With r²SCAN, we obtain for HfTiCSb (P63mc) a ρ_calc of 9.260 g/cm³, a ⟨dNN⟩ of 2.387 Å, an a-axis length of 3.337 Å, a c-axis length of 13.40 Å and an average distance from the Ti site to its 3 nearest neighbors of 2.205 Å.

Calculations on LaLu3S8 (P1) with r²SCAN yield a ρ_calc of 5.571 g/cm³, a ⟨dNN⟩ of 2.493 Å, an a-axis length of 4.883 Å, a lattice constant b of 7.800 Å, a c-axis length of 8.449 Å and an average distance from the La site to its 7 nearest neighbors of 2.907 Å.

Calculations on Y5SbP4 (Immm) with r²SCAN yield a ρ_calc of 4.716 g/cm³, a ⟨dNN⟩ of 2.843 Å, an a-axis length of 4.070 Å, a lattice constant b of 5.818 Å, a c-axis length of 20.52 Å and an average distance from the P site to its 6 nearest neighbors of 2.874 Å.

Calculations on InNbO4 (I41/a) with r²SCAN yield a ρ_calc of 6.537 g/cm³, a ⟨dNN⟩ of 1.936 Å, an a-axis length of 5.056 Å, a c-axis length of 10.80 Å and an average distance from the In site to its 8 nearest neighbors of 2.285 Å.

Calculations on KGaSe2 (I4/mcm) with HSE yield a ρ_calc of 4.126 g/cm³, a ⟨dNN⟩ of 2.647 Å, an a-axis length of 8.108 Å, a c-axis length of 6.534 Å and an average distance from the Se site to its 2 nearest neighbors of 2.441 Å.

Calculations on Pb4Zn2SnTe7 (R3m) with GGA-PBEsol yield a ρ_calc of 7.857 g/cm³, a ⟨dNN⟩ of 3.053 Å, an a-axis length of 4.363 Å, a c-axis length of 75.81 Å and an average distance from the Zn site to its 6 nearest neighbors of 2.915 Å.

Calculations on Fr4K2I5Br (C2/m) with r²SCAN yield a ρ_calc of 4.292 g/cm³, a ⟨dNN⟩ of 3.701 Å, an a-axis length of 28.12 Å, a lattice constant b of 5.322 Å, a c-axis length of 9.221 Å and a conventional unit cell angle β of 109.1 deg.

With r²SCAN, we obtain for RbPbIrH6 (P3m1) a ρ_calc of 6.312 g/cm³, a ⟨dNN⟩ of 1.884 Å, an a-axis length of 5.137 Å, a c-axis length of 5.652 Å and an average distance from the Rb site to its 9 nearest neighbors of 2.879 Å.